Computed values

According to r2SCAN+rVV10//rev-vdW-DF2, SiH₄ adsorbed on Cl-precovered Mo(110) with 8.9 Cl atoms per nm² (1.12 nm² cell) (remark: the same calculation in rev-vdW-DF2 missed its lab check on clean surfaces; an adsorbed state may be short-lived; it may split as it lands; it binds differently on the clean surface) has a change in adsorption energy relative to the clean surface (positive = weaker binding) of 2.59 eV.